Computed values

Ge4Te3Se [R3m] | r2SCAN+rVV10 | modulus of rigidity: 26 GPa | E: 64 GPa
rhombohedral Bi12HfO24OsY2 [R-3, rhombohedral] | r²SCAN | modulus of rigidity: 28 GPa | E: 72 GPa